Calculated properties

LAK on r2SCAN geometries run on amorphous InGaZnO_x (In/Ga/Zn molar ratio 1/1/2), O atom (bonded to 3 In and 1 Zn; 3.17 Å from the defect) at an O vacancy (charge 0; the missing O was bonded to 2 In, 1 Ga and 1 Zn; nearest metals Ga at 1.6 Å, In at 1.9 Å, Zn at 2.3 Å, In at 2.7 Å and Ga at 3.0 Å) (remark: such values missed their lab check; a learned potential made the glass; includes a lasting rearrangement of the glass) finished: electric quadrupole coupling constant C_Q of the O-17 nucleus = 2.81 MHz
r²SCAN run on an O vacancy with added N near the interface of amorphous Al2O3 on amorphous InGaZnO4, 6.4 Å into the amorphous InGaZnO4 from interface 1 (remark: one site in one model; one charge is only metastable; the glass itself may hold the carrier; the passivant doesn't stay bonded at the defect; includes a wider rearrangement of the stack; the same calculation in HSE06 missed its lab check) finished: ε(+4/+3) − E_VBM, a-InGaZnO4 = -0.45 eV
GGA-PBEsol run on TiN (Fm-3m), open step along [11-2] on the Ti-ended (111) surface, unreconstructed, one layer high, from the vicinal (243) surface with terraces 8.9 Å wide, lowest-energy edge termination in PBEsol at midway chemical potentials, whose least coordinated atom is Ti with 3 neighbours, with 1 more N atom per period than the crystal and its terraces would have, for the Ti atom with 5 neighbours within 2.53 Å finished: displacement Δz from the ideal bulk site along the outward normal of the vicinal surface = -0.07 Å, mean bond strain with respect to the bulk crystal = -1.4 %, mean energy of the filled d states (EF set to zero) = -3.31 eV
PBEsol on rescaled r2SCAN geometries run on ZrN (Fm-3m), O trapped at a vacancy of Zr, O next to 3 Zr and 4 N (remark: not checked against measurements; a site further from the vacancy may bind it more) finished: ZPE-uncorrected E_bind(O_i–vacancy) with attraction taken as positive = 0.15 eV, trapping energy of interstitial oxygen at the vacancy (positive if trapping is favourable, including r2SCAN zero-point energy) = 0.17 eV